Task: estimate the RPBE//rev-vdW-DF2 result for Rh(CH3)Cl2(ads) → RhCl2(ads) + CH3(ads) on Rh(111) (remark: this method puts whole depositions too far uphill).
Answer: reaction energy with each species adsorbed separately 0.02 eV

Q: What does r²SCAN+rVV10//rev-vdW-DF2 give for the decomposition of chemisorbed or physisorbed SiHCl3 to surface-bound SiCl3 and H on Ni/Si-terminated NiSi(111) (remark: not checked against measurements)?
A: The reaction energy with each species adsorbed separately is -1.50 eV.

Task: estimate the r²SCAN+rVV10//rev-vdW-DF2 result for NH3* + F* → NH2* + HF* on Mo(321) (7.2 F/nm² precoverage) (simulation cell of 1.11 nm² in the surface plane) (remark: not checked against measurements; an adsorbed state may be short-lived).
Answer: reaction energy with each species adsorbed separately 1.09 eV

Task: estimate the r²SCAN+rVV10 result for the reaction MoCl5 → MoCl4* + Cl* at a full inhibitor layer of (dimethylamino)trimethylsilane (bound by SiMe3(NMe2) → SiC5H14N* + ½ H2; 1.8 per nm²) on bare Pt(111) (1.67 nm² cell) (remark: not checked against measurements; the inhibitors move aside, over an unknown barrier).
Answer: energy of the adsorbed products relative to the separated reactants -2.16 eV

Q: What does RPBE//rev-vdW-DF2 give for the cyclo[CH(SiI)CHCHCHCH](a) → Cp(a) + SiI(a) step on a CoSi2(111) slab with Si termination (remark: not checked against measurements)?
A: The reaction energy with each species adsorbed separately is -0.29 eV.

Q: What does RPBE//r²SCAN+rVV10 give for the reaction Be (adatom) + Ga (top layer) → Be (top layer) + Ga (adatom) (an adatom's exchange into the top layer) on clean GaSb(110) (1.58 nm² cell) (remark: not checked against measurements)?
A: The energy of reaction is -0.74 eV.

Q: What does optB88-vdW//r²SCAN+rVV10 give for the reaction HfCp(OMe)3 → C8H13HfO3* + H* (by C-H scission; HfCp(OMe)3 = (cyclopentadienyl)trimethoxohafnium) on clean Co(0001) surface (lateral cell area: 0.84 nm²) (remark: not checked against measurements)?
A: The reaction energy from the separated reactants to the adsorbed products, with the surface annealed is -1.74 eV.

Q: What does r²SCAN+rVV10//rev-vdW-DF2 give for the reaction cod* → cyclo[CH2CH2CHCHCH2CHCHCH]* + H* on Si-terminated PtSi(011) (axes b < a < c) (cod: 1,5-cyclooctadiene) (remark: not checked against measurements; the surface itself rearranges)?
A: The reaction energy with each species adsorbed separately is -0.61 eV.

Q: What does RPBE//rev-vdW-DF2 give for the elementary step W(CH3NCH2)* + * → W* + CH3NCH2* on W(110) (remark: this method puts whole depositions too far uphill)?
A: The reaction energy with each species adsorbed separately is -0.37 eV.

Task: estimate the ωB97M-V//r²SCAN+rVV10 result for the reaction N-H* + Hf(NMe2)4 → N-Hf(NMe2)3* + HNMe2 (Hf(NMe2)4 = tetrakis(dimethylamido)hafnium) at a full inhibitor layer of (dimethylamino)trimethylsilane (bound by SiMe3(NMe2) + H* → SiC3H9* + C2H7N; 2.0 per nm²), less one molecule per cell, on β-Si3N4(0001) with 6.0 OH and 6.0 NH per nm² (1.50 nm² cell) (remark: not checked against measurements; other bonds change too; the slab has a lower form).
Answer: reaction energy from the separated reactants to the separated products -0.75 eV

Task: estimate the ωB97M-V//r²SCAN+rVV10 result for the reaction OH* + imidazole → N2C3H3* + H2O on amorphous SiO2 with 4.1 OH/nm² (lateral cell area: 1.45 nm²) (remark: not checked against measurements; one patch of a glass that a learned potential made; the reference surface relaxed to a lower form; the slab has a lower form).
Answer: energy of the adsorbed products relative to the separated reactants 0.41 eV, reaction energy from the separated reactants to the separated products 0.73 eV, energy of the separated products relative to the separated reactants, with surface annealing 0.49 eV and product desorption energy 0.32 eV

Task: estimate the RPBE//rev-vdW-DF2 result for the NH(a) → H(a) + N(a) dissociation step on the Ru(10-15) facet (remark: not checked against measurements).
Answer: reaction energy with each species adsorbed separately -0.24 eV

Task: estimate the optB88-vdW//rev-vdW-DF2 result for the dissociation step *H2 → 2 *H on the (110) facet of RhAl terminated by both Al and Rh (remark: not checked against measurements).
Answer: reaction energy with each species adsorbed separately -0.45 eV

Q: What does r²SCAN+rVV10//rev-vdW-DF2 give for CH3N(CH2)CCHN(CH2)CH2* dissociation to CH3N(CH)CCHN(CH2)CH2* + H* on Ni-terminated δ-Ni2Si(100) (cell axes ordered b < a < c) (remark: not checked against measurements)?
A: The reaction energy with each species adsorbed separately is 0.18 eV.

Task: estimate the optB88-vdW//r²SCAN+rVV10 result for the reaction [C4H9O3P]H* + MoO2Cl2 → [C4H9O3P]MoO2Cl* + HCl at a full inhibitor layer of butylphosphonic acid (bound by BuPO3H2 + OH* → PC4H10O3* + H2O; 5.4 per nm²), less one molecule per cell, on amorphous Al2O3 with 7.2 OH/nm² (lateral cell area: 1.11 nm²) (remark: not checked against measurements; one patch of a glass that a learned potential made; the reference layer relaxed to a lower form; the slab has a lower form).
Answer: energy of the adsorbed products relative to the separated reactants -0.52 eV and reaction energy from the separated reactants to the separated products -0.49 eV

Task: estimate the r²SCAN+rVV10//rev-vdW-DF2 result for bromine transfer from adsorbed SiBrCl to the Si-terminated TiSi(210) surface (b < c < a setting) to form adsorbed SiCl (remark: not checked against measurements).
Answer: reaction energy with each species adsorbed separately 0.04 eV